Calculated properties

Compound & Space group & System & Theory & Remark & Surface energy [J m⁻²] \\
\hline
FeZn & P4/mmm & (110) surface, 8.9 Å film & HSE & doubtful: it includes the strain energy of another functional's geometry & 1.53 \\
(001)-oriented NaO₄I surface & C2/c & 8.8 Å thick layer & r²SCAN & - & 0.25 \\
ScCoPdAl & F-43m & (110) surface, 8.7 Å film & r²SCAN & doubtful: it includes the strain energy of another functional's geometry & 1.69 \\
(001)-oriented NiCo₄ surface & Immm & 6.1 Å thick layer & r²SCAN & doubtful: it includes the strain energy of another functional's geometry & 2.65 \\
(100)-oriented CaCl2-type platinum dioxide surface & - & 13.4 Å thick layer & r²SCAN & - & 1.96 \\
(110)-oriented Al₅PtCo₄ surface & P4/mmm & 7.9 Å thick layer & GGA-PBEsol & - & 2.30 \\
(100)-oriented CdBa₂B₂O₆ surface & C2/m & 4.2 Å thick layer & mBEEF & doubtful: it includes the strain energy of another functional's geometry & 0.72 \\
(100)-oriented ordered Mg₀.₅Zn₀.₅O surface & Pmma & 6.4 Å thick layer & GGA-PBEsol & - & 0.88 \\
(111)-oriented vacancy-ordered double perovskite cesium tellurium bromide surface & - & 6.3 Å thick layer & HSE & - & 0.05 \\
MgLu2Ge2 & P4/mbm & (100) surface, 7.1 Å film & GGA-PBEsol & - & 1.54 \\
MnCo3Ga2 & Cmmm & (010) surface, 11.9 Å film & GGA-PBEsol & - & 1.69 \\
(001)-oriented MoV₂Ge₆ surface & C222 & 6.6 Å thick layer & LDA+SOC & doubtful: it includes the strain energy of another functional's geometry & 1.86 \\
(100)-oriented Ag₃PSe₄ surface & Pmn2₁ & 7.8 Å thick layer & GGA-PBEsol & - & 0.27 \\
sellaite (magnesium fluoride) & - & (110) slab, 13.1 Å thick layer & TM & doubtful: it includes the strain energy of another functional's geometry & 0.84 \\
(001)-oriented Sn₂InAu₈ surface & C2/m & 6.4 Å thick layer & vdW-DF & doubtful: it includes the strain energy of another functional's geometry & 0.63 \\
(001)-oriented KRbS surface & Pnma & 9.4 Å thick layer & r2SCAN+D4+SOC & doubtful: it includes the strain energy of another functional's geometry & 0.31 \\
(101)-oriented PbYb surface & P4/mmm & 13.8 Å thick layer & PET-OMat-S (machine-learned potential) & - & 0.57 \\
(100)-oriented Ru₂YCP surface & Cmcm & 3.7 Å thick layer & GGA-PBEsol & - & 2.07 \\
Mg2CuNiGe2 & Ibam & (010) surface, 18.5 Å film & MACE-MPA-0 (machine-learned potential) & - & 0.66 \\
(110)-oriented InMgLi₂ surface & Fm-3m & 7.0 Å thick layer & PET-OMAD-S (machine-learned potential) & - & 0.66 \\
(110)-oriented Sn₄Ni₂Pd surface & C2/m & 3.9 Å thick layer & HSE & doubtful: it includes the strain energy of another functional's geometry & 1.07 \\
(100)-oriented ordered GaAs₀.₆Sb₀.₄ surface & I-4m2 & 8.3 Å thick layer & MS-PBEl & doubtful: it includes the strain energy of another functional's geometry & 0.52 \\
AgGaO2 & Pna21 & (100) surface, 10.9 Å film & DFT-LDA & doubtful: it includes the strain energy of another functional's geometry & 1.13 \\
lanthanum niobate (LaNbO₄) & P2/c & (010) slab, 5.7 Å thick layer & GGA-PBEsol & - & 1.08 \\
(100)-oriented MoNb₄ surface & I4/m & 10.9 Å thick layer & GGA-PBEsol & - & 2.86 \\
Rb2LiRhH6 & P-3m1 & (11-20) surface, 11.8 Å film & HSE & - & 0.32 \\
(110)-oriented SnAuAg surface & F-43m & 13.6 Å thick layer & HSE & doubtful: it includes the strain energy of another functional's geometry & 0.72 \\
CuIrS2 & P21/m & (100) surface, 11.8 Å film & GGA-PBEsol & - & 0.69 \\
La3CoGa3Ge2 & P-62m & (10-10) surface, 6.2 Å film & MACE-MPA-0 (machine-learned potential) & - & 0.83 \\
(110)-oriented AlYSi surface & I4₁md & 7.2 Å thick layer & SOGGA & doubtful: it includes the strain energy of another functional's geometry & 1.37 \\
(010)-oriented ZnSnGe₂O₆ surface & C2/c & 10.2 Å thick layer & HSE & doubtful: it includes the strain energy of another functional's geometry & 0.67 \\
(100)-oriented Ir₂HfSc surface & I4/mmm & 8.8 Å thick layer & optB88-vdW & doubtful: it includes the strain energy of another functional's geometry & 2.00 \\